{"compound": "2H-MoS2", "space_group": "P63/mmc", "system": "N on S's site next to P on S's site, 2H polytype, at the measured lattice, charge 0, C3v symmetry, local vibrational mode: the highest of 2, 2-fold degenerate", "method": "DFT-r2SCAN", "remark": "the structure may be metastable in r2SCAN", "isotope shift of the harmonic wavenumber (¹⁵N in place of ¹⁴N at the defect's N) [cm-1]": -19.8}
{"compound": "CuAu-type In₀.₅Ga₀.₅As", "system": "(Te_As–C_As) defect complex, In and Ga in alternate (001) planes (the real alloy is mostly random), charge 0, Cs symmetry, local vibrational mode: the highest of 3, mainly a stretch of Ga-C", "method": "DFT-r2SCAN", "isotope shift of the harmonic wavenumber (¹³C in place of ¹²C at the defect's C) [cm-1]": -21.0}
{"compound": "α-quartz GeO₂", "space_group": "P3₁21", "system": "Si_Ge center, charge 0, C2 symmetry, local vibrational mode: the 7th highest of 10, in a phonon gap", "method": "DFT-r2SCAN", "remark": "its lab check passed, but had no case like this; may lie within the host's longitudinal optical band", "isotope shift of the harmonic wavenumber (³⁰Si in place of ²⁸Si at the defect's Si) [cm-1]": -6.7}
{"compound": "B1 MgO", "system": "(B_Mg–Al_Mg) defect complex, charge +1, Cs symmetry, local vibrational mode: the 2nd highest of 3", "method": "DFT-r2SCAN", "remark": "its lab check passed, but had no case like this", "isotope shift of the harmonic wavenumber (¹⁰B in place of ¹¹B at the defect's B) [cm-1]": 22.0}
{"compound": "hexagonal La2O3", "space_group": "P-3m1", "system": "Zr on La's site next to interstitial H, charge +2, C1 symmetry, local vibrational mode: the 3rd highest of 3 found about its light atoms, a bend or wag of H across its bond to O", "method": "DFT-r2SCAN", "remark": "the structure may be metastable in r2SCAN; further local modes may be missing", "isotope shift of the harmonic wavenumber (D in place of the defect's H) [cm-1]": -250.0, "harmonic H/D wavenumber ratio (D in place of the defect's H)": 1.381}
{"compound": "zinc-blende GaAs", "space_group": "F-43m", "system": "S on As's site next to Si on Ga's site, charge 0, C3v symmetry, local vibrational mode: the 2nd highest of 3, shared by the defect's S and Si, 2-fold degenerate", "method": "DFT-r2SCAN", "isotope shift of the harmonic wavenumber (³⁴S in place of ³²S at the defect's S) [cm-1]": -3.4, "isotope shift of the harmonic wavenumber (³⁰Si in place of ²⁸Si at the defect's Si) [cm-1]": -6.2}
{"compound": "CaF2", "space_group": "Fm-3m", "system": "interstitial H, charge +1, D2h symmetry, local vibrational mode: the 3rd highest of 3, a bend or wag of H across its bonds to F and F", "method": "DFT-r2SCAN", "isotope shift of the harmonic wavenumber (D in place of the defect's H) [cm-1]": -273.0, "harmonic H/D wavenumber ratio (D in place of the defect's H)": 1.370}
{"compound": "ordered Hf₀.₅Zr₀.₅O₂", "space_group": "Pc", "system": "(N_O–N_O) defect complex, polar orthorhombic phase, Hf and Zr in alternate (001) planes, charge +3, at a 3-fold site of O and a 4-fold site of O, C1 symmetry, local vibrational mode: the only one, mainly a stretch of N-N", "method": "DFT-r2SCAN", "remark": "its lab check passed, but had no case like this", "isotope shift of the harmonic wavenumber (¹⁵N in place of ¹⁴N at both of the defect's N) [cm-1]": -65.0}
{"compound": "zinc-blende AlAs", "system": "(V_As–C_As) defect complex, charge +2, Cs symmetry, local vibrational mode: the 6th highest of 8, in a phonon gap", "method": "DFT-r2SCAN", "remark": "its lab check passed, but had no case like this; the structure may be metastable in r2SCAN", "isotope shift of the harmonic wavenumber (¹³C in place of ¹²C at the defect's C) [cm-1]": -1.2}
{"compound": "antiferrodistortive O₃SrTi", "system": "(Hᵢ–V_Sr) defect complex, charge -1, Cs symmetry, local vibrational mode: the highest of 2, mainly a stretch of O-H", "method": "DFT-r2SCAN", "remark": "the perfect host has unstable modes in r2SCAN", "isotope shift of the harmonic wavenumber (D in place of the defect's H) [cm-1]": -1012.6, "harmonic H/D wavenumber ratio (D in place of the defect's H)": 1.374, "isotope shift of the harmonic wavenumber (¹⁸O in place of ¹⁶O at an O 0.97 Å from the defect's H) [cm-1]": -11.9}
{"compound": "cubic O₃Y₂", "system": "(Hᵢ–F_O) defect complex, charge 0, C1 symmetry, local vibrational mode: the 3rd highest of 3", "method": "DFT-r2SCAN", "isotope shift of the harmonic wavenumber (D in place of the defect's H) [cm-1]": -259.9, "harmonic H/D wavenumber ratio (D in place of the defect's H)": 1.366}
{"compound": "wurtzite GaN", "space_group": "P6₃mc", "system": "(Beᵢ–Be_Ga) defect complex, charge +1, Cs symmetry, local vibrational mode: the highest of 10, shared by the defect's Be and Be", "method": "DFT-r2SCAN", "isotope shift of the harmonic wavenumber (¹⁵N in place of ¹⁴N at an N 1.59 Å from the defect's Be) [cm-1]": -6.1}
{"compound": "c-BN", "system": "Bᵢ center, charge -1, Cs but nearly C2v symmetry, local vibrational mode: the highest of 3, mainly a stretch of N-B", "method": "DFT-r2SCAN", "isotope shift of the harmonic wavenumber (¹⁰B in place of ¹¹B at the defect's B) [cm-1]": 43.2, "isotope shift of the harmonic wavenumber (¹⁵N in place of ¹⁴N at an N 1.32 Å from the defect's B) [cm-1]": -25.6}
{"compound": "zircon-type O₄SiZr", "system": "(Hᵢ–Y_Zr) defect complex, charge 0, C1 symmetry, local vibrational mode: the 2nd highest of 4, a bend or wag of H across its bond to O", "method": "DFT-r2SCAN", "remark": "the structure may be metastable in r2SCAN", "isotope shift of the harmonic wavenumber (¹⁸O in place of ¹⁶O at an O 0.99 Å from the defect's H) [cm-1]": -3.3}
{"compound": "C", "space_group": "Fd-3m", "system": "interstitial C next to interstitial C, charge -1, C1 symmetry, local vibrational mode: the 2nd highest of 9 found about its light atoms", "method": "DFT-r2SCAN", "isotope shift of the harmonic wavenumber (¹³C in place of ¹²C at both of the defect's C) [cm-1]": -9.5}
{"compound": "diamond-cubic Ge", "system": "(Si_Ge–P_Ge) defect complex, at the measured lattice, charge +1, C3v symmetry, local vibrational mode: the highest of 3, shared by the defect's Si and P", "method": "DFT-r2SCAN", "isotope shift of the harmonic wavenumber (³⁰Si in place of ²⁸Si at the defect's Si) [cm-1]": -6.6}
{"compound": "wurtzite ZnO", "space_group": "P63mc", "system": "Li on Zn's site next to interstitial Li, charge 0, Cs symmetry, local vibrational mode: the 6th highest of 8, in a phonon gap", "method": "DFT-r2SCAN", "remark": "its lab check passed, but had no case like this; the structure may be metastable in r2SCAN", "isotope shift of the harmonic wavenumber (⁶Li in place of ⁷Li at both of the defect's Li) [cm-1]": 2.8, "isotope shift of the harmonic wavenumber (¹⁸O in place of ¹⁶O at an O 1.82 Å from the defect's Li) [cm-1]": -5.7}
{"compound": "cubic AsB", "space_group": "F4̄3m", "system": "(C_As–C_As) defect complex, charge 0, Cs symmetry, local vibrational mode: the 6th highest of 12 found about its light atoms, in a phonon gap", "method": "DFT-r2SCAN", "remark": "its lab check passed, but had no case like this; the structure may be metastable in r2SCAN; a nearby empty level may soften the modes too much; further local modes may be missing", "isotope shift of the harmonic wavenumber (¹³C in place of ¹²C at both of the defect's C) [cm-1]": -3.4, "isotope shift of the harmonic wavenumber (¹⁰B in place of ¹¹B at a B 1.59 Å from the defect's C) [cm-1]": 9.7}
{"compound": "zinc-blende InP", "space_group": "F4̄3m", "system": "(Hᵢ–O_P) defect complex, charge +2, Cs symmetry, local vibrational mode: the 3rd highest of 5, a bend or wag of H across its bond to O", "method": "DFT-r2SCAN", "remark": "the structure may be metastable in r2SCAN", "isotope shift of the harmonic wavenumber (D in place of the defect's H) [cm-1]": -166.5, "harmonic H/D wavenumber ratio (D in place of the defect's H)": 1.370, "isotope shift of the harmonic wavenumber (¹⁸O in place of ¹⁶O at the defect's O) [cm-1]": -1.6}
{"compound": "β-Ga₂O₃", "system": "(Si_Ga–Be_Ga) defect complex, charge 0, at a 4-fold site of Ga, C1 symmetry, local vibrational mode: the highest of 4, mainly a stretch of O-Si", "method": "DFT-r2SCAN", "remark": "its lab check passed, but had no case like this", "isotope shift of the harmonic wavenumber (³⁰Si in place of ²⁸Si at the defect's Si) [cm-1]": -12.2, "isotope shift of the harmonic wavenumber (¹⁸O in place of ¹⁶O at an O 1.64 Å from the defect's Si) [cm-1]": -16.8}
{"compound": "beta-N₄Si₃", "space_group": "P6₃/m", "system": "(Oᵢ–P_Si) defect complex, charge 0, Cs symmetry, local vibrational mode: the highest of 3, mainly a stretch of P-O", "method": "DFT-r2SCAN", "isotope shift of the harmonic wavenumber (¹⁸O in place of ¹⁶O at the defect's O) [cm-1]": -39.5}
{"compound": "rhombohedral LaAlO3", "space_group": "R-3c", "system": "interstitial H next to interstitial H, charge 0, Ci symmetry, local vibrational mode: the highest of 5, mainly a stretch of H-H", "method": "DFT-r2SCAN", "isotope shift of the harmonic wavenumber (D in place of H at both of the defect's H) [cm-1]": -1157.0, "harmonic H/D wavenumber ratio (D in place of H at both of the defect's H)": 1.414}
{"compound": "zinc-blende Si₀.₅Ge₀.₅", "space_group": "F4̄3m", "system": "(V_Si–C_Si) defect complex, an ordered alloy, charge +1, Cs symmetry, local vibrational mode: the 2nd highest of 3", "method": "DFT-r2SCAN", "remark": "the cell may be too small; may depend on the cell's size and k-points", "isotope shift of the harmonic wavenumber (¹³C in place of ¹²C at the defect's C) [cm-1]": -19.1}
{"compound": "HfO₂", "space_group": "Pca2₁", "system": "(N_O–Al_Hf) defect complex, charge +3, at a 3-fold site of O, C1 symmetry, local vibrational mode: the highest of 2", "method": "DFT-r2SCAN", "remark": "its lab check passed, but had no case like this", "isotope shift of the harmonic wavenumber (¹⁵N in place of ¹⁴N at the defect's N) [cm-1]": -22.7, "isotope shift of the harmonic wavenumber (¹⁸O in place of ¹⁶O at an O 1.34 Å from the defect's N) [cm-1]": -17.2}
{"compound": "bixbyite In₂O₃", "space_group": "Ia3̄", "system": "(Zr_In–N_O) defect complex, charge 0, C1 symmetry, local vibrational mode: the only one", "method": "DFT-r2SCAN", "remark": "its lab check passed, but had no case like this", "isotope shift of the harmonic wavenumber (¹⁵N in place of ¹⁴N at the defect's N) [cm-1]": -16.7}